Computed values

Q: What does r²SCAN give for Ti on Hf's site next to interstitial H in monoclinic HfO2 (space group P21/c) (net spin 1 μB at charge -2 and 2 μB at charge -3) (remark: the pair isn't bound at some charges; one charge would lose its carrier to a band; such values missed their lab check)?
A: The Franck–Condon shift dFC in charge state -2, from the geometry of charge state -3 is 0.81 eV, the S (q = -2, from the q = -3 geometry) is 15, the effective harmonic phonon energy of the q = -2 potential energy curve in the -2/-3 configuration coordinate diagram is 45 meV and the effective harmonic phonon energy of the q = -3 potential energy curve in the -2/-3 configuration coordinate diagram is 39 meV.

Q: What does r²SCAN+rVV10 give for 3-atom rhenium nucleus on α-cristobalite SiO2(101) bearing 4.9 single (non-geminal) silanols per nm² (most stable isomer not lying flat on the surface) (remark: may include a change of the surface itself)?
A: The smallest Re-Re separation within the cluster is 2.26 Å, the d_min(O_surf) is 2.27 Å, the Q_Bader of the cluster is 0.14 e, the cluster-projected net spin moment, Hirshfeld scheme is 3.0 μ_B and the metal–support adhesion energy of the whole cluster, with the free cluster held in its adsorbed shape (positive if bound) is 1.93 eV.